First-principles data

1. KIrS2 (R-3m), V_K^{0} center, 28-atom supercell, elemental reference states: SevenNet-0 (machine-learned potential) defect formation enthalpy ΔHf 1.00 eV
2. Nb9Te16Se2 (P1), closely spaced impurity pair: SCAN+rVV10 DOS near EF (about ±0.4 eV) 0.425 states/eV per atom